First-principles data

Q: What does rev-vdW-DF2 give for one Cs atom on free-standing monolayer 1H-NbS2 with two S vacancies, one in each face and as close as they can be (where it lands)?
A: The atoms-in-molecules (AIM) charge on Cs is 0.87 e, the Hirshfeld spin population of Cs, N↑ − N↓ is 0.00 μB, the net magnetic moment (spin) is 0.0 μB, the minimum Cs–S distance is 3.82 Å and the minimum Cs–Nb distance is 4.14 Å.